Computed values

Task: estimate the PBEsol result for the (11-20) surface of CdSnSeTe (space group R3m) (4.3 Å film).
Answer: average nearest-neighbour interatomic distance 2.660 Å, slab thickness between the outermost nuclei 2.755 Å and shortest interatomic distance 2.592 Å

Task: estimate the PBEsol result for a (010)-oriented surface of orthorhombic CdZnSe$_2$ (space group #26) (14.4 Å thick layer).
Answer: ionization potential 5.58 eV

Task: estimate the PBEsol result for a Pt$_{Ni}$ center in tetragonal LaNi$_2$Ge$_2$ (space group #139) (1 of 10 replaced).
Answer: unit cell dimension a 4.178 Å, c-axis length 9.802 Å, mean dopant–neighbour distance over the 4 closest atoms 2.502 Å and ΔV/V (per-atom volumes) 1.307 %

Q: What does PBE give for the (100) surface of PtPdSi (space group I-4m2) (10.2 Å film)?
A: The workfunction is 5.03 eV.

Task: estimate the r2SCAN result for orthorhombic Pb$_4$S$_3$Se (space group #47).
Answer: formation energy -0.67 eV per atom

Q: What does r2SCAN give for a (001)-oriented surface of orthorhombic HfPdSi (space group #62) (3.8 Å thick layer)?
A: The average nearest-neighbour interatomic distance is 2.465 Å, the slab thickness between the outermost nuclei is 2.164 Å and the shortest interatomic distance is 2.358 Å.

Q: What does PET-OMat-S (machine-learned potential) give for a neutral Li$_{Ti}$ center (site 2 of 2) in trigonal LiTi$_3$S$_6$ (space group #164) (30-atom cell, chemical potentials of the pure elements) (remark: doubtful: it includes the strain energy of another functional's geometry)?
A: The E$_{form}$ is 2.66 eV.

Q: What does MS2 give for rhombohedral Cd$_3$ZnTe$_3$Se (space group #160) (remark: doubtful: it includes the strain energy of another functional's geometry)?
A: The mixing enthalpy with respect to P-43m Cd$_3$ZnSe$_4$ and P-43m Cd$_3$ZnTe$_4$ is 11.02 meV per atom.

Q: What does revTPSS give for a neutral V$_{Ge}$ center (site 2 of 9) in trigonal SnGe$_3$ (space group #156) (supercell of 36 atoms, under tin-rich conditions) (remark: doubtful: it includes the strain energy of another functional's geometry)?
A: The E$_{form}$ is 1.70 eV.

Task: estimate the HSE06@PBE result for monoclinic InSe.
Answer: calculated band gap 1.04 eV
In experiments on InSe (phase not stated), the band gap is 1.32 eV (0 K).

Q: What does revPBE give for a (100)-oriented surface of orthorhombic WTiO$_4$ (space group #44) (8.0 Å thick layer) (remark: doubtful: it includes the strain energy of another functional's geometry)?
A: The surface formation energy is 0.38 J m⁻².

Q: What does HSE06@PBE give for the (010) surface of AlGaAs2 (space group Cm) (11.9 Å film)?
A: The conduction band minimum below the vacuum level is 3.61 eV.

Task: estimate the r2SCAN result for a (100) film of LiBeAs (with a thickness of about 9 Å, orientation given in the ordered crystal's own axes).
Answer: conduction band minimum below the vacuum level 2.99 eV

Q: What does LDA give for FeRuZnGe (space group I4/mmm) (remark: doubtful: it includes the strain energy of another functional's geometry)?
A: The formation energy is -0.01 eV per atom.

Task: estimate the PBEsol result for the (110) surface of W2CoNi (space group Pmmm) (6.4 Å film).
Answer: DOS within ~0.2 eV of E$_F$ 1.105 states/eV per atom

Task: estimate the PBEsol result for a neutral V$_{Sb}$ center (site 4 of 6) in monoclinic InGa$_4$Al$_3$Sb$_6$As$_2$ (space group #6) (32-atom cell, chemical potentials of the pure elements) (remark: doubtful).
Answer: E$_{form}$ 2.83 eV